formula & space group & theory & remark & result \\
\hline
ZnCuRu₂Sc₄ & R3̄m & r2SCAN meta-GGA & - & free-carrier plasma frequency 4.61 eV; rms band velocity at the Fermi level 4.78 ×10⁵ m/s; interconnect figure of merit ρλ 11.9 ×10⁻¹⁶ Ω m²; lowest plasma frequency ωp 4.60 eV; plasma frequency along the direction where it is highest 4.62 eV; resistivity scaling figure of merit ρλ for the best axis 11.9 ×10⁻¹⁶ Ω m² \\
Pt₂Y₂O₇ & Fd3̄m & HSE06 hybrid DFT & - & theoretical bandgap 3.1 eV \\
PdCo₄Ta & F4̄3m & r2SCAN meta-GGA & - & free-carrier plasma frequency 3.73 eV; rms band velocity at the Fermi level 2.51 ×10⁵ m/s; interconnect figure of merit ρλ 10.3 ×10⁻¹⁶ Ω m²; spin polarisation of the current 31 % \\
CrW & Imma & r2SCAN meta-GGA & - & magnitude of the W spin magnetic moment with spin-orbit coupling 0.41 μ_B; magnitude of the Cr spin magnetic moment with spin-orbit coupling 1.15 μ_B \\
Mo₃UCs₂O₁₂ & P2/c & r2SCAN+U shifted to the HSE06 gap & - & theoretical absorption onset relative to the band gap 0.82 eV; photon energy at which the direct absorption coefficient reaches 10 μm⁻¹ 1.92 eV; optical absorption coefficient for vertical transitions at a wavelength of 589 nm 11 per μm; ideal solar cell efficiency for a 0.5 μm thick absorber with direct absorption only 14.0 % \\
SnCoTb & Pnma & r2SCAN meta-GGA & metallic, and in good metals electrons carry most of the heat & ratio of bulk to shear moduli (K/G) 1.58; compressional wave velocity 4.02 km s⁻¹; transverse acoustic velocity 2.35 km s⁻¹; mean sound velocity vm 2.61 km s⁻¹; Debye temperature 281 K; lower limit of lattice thermal conductivity 0.64 W/(m K) \\
Rb₂SiSe₄ & C2/m & r2SCAN+rVV10 & - & distance to the convex hull 0.0 meV atom⁻¹; crystal binding energy relative to isolated atoms 3.47 eV per atom; mass density 3.82 g cm⁻³ \\
HoGdLi₂F₈ & I4̄ & r2SCAN meta-GGA & - & absolute VBM↑–VBM↓ separation 0.37 eV \\
TlMgPuBr6 & P-31c & HSE06 hybrid DFT & - & theoretical min. direct gap 3.35 eV \\
Cu₆Ca₂Ge₅ & I4/mmm & r2SCAN meta-GGA & - & spectral width of the indefinite-permittivity range 0.00 eV; mean imaginary part of the interband dielectric function from 800 to 2500 nm 32 \\
Ni₁₄WNb & P4/mmm & r2SCAN meta-GGA & - & Nb 4d electron count per atom (filled states) 4.4; EF-referenced center of mass of the occupied Nb 4d partial DOS -3.67 eV; W 5d electron count per atom (filled states) 5.0; EF-referenced center of mass of the occupied W 5d partial DOS -3.85 eV; Ni 3d electron count per atom (filled states) 8.8; EF-referenced center of mass of the occupied Ni 3d partial DOS -2.18 eV \\
Al₂Zn₃ & R3̄m & r2SCAN meta-GGA & - & density of states at the Fermi level 0.26 per eV per atom \\
GeNb₃S₆ & P6₃/mcm & r2SCAN meta-GGA & - & Ge 4s electron count per atom (filled states) 1.9; EF-referenced center of mass of the occupied Ge 4s partial DOS -6.79 eV; Ge 4p electron count per atom (filled states) 1.8; Nb 4d electron count per atom (filled states) 4.1; S 3p electron count per atom (filled states) 4.4; EF-referenced center of mass of the occupied S 3p partial DOS -3.63 eV \\
PtBa₆Sb₂N & P2₁/c & r2SCAN+rVV10 & - & total ms (with SOC) 0.90 μB per formula unit \\
ScMgZnIn & Pmmm & r2SCAN meta-GGA & - & volume 20 A^3/atom \\
KNa2YSi6O15 & Imma & r2SCAN meta-GGA & - & effective electron mass in the b direction 0.51 mₑ; electron effective mass along [001] 0.51 mₑ; electron effective mass along a 0.52 mₑ \\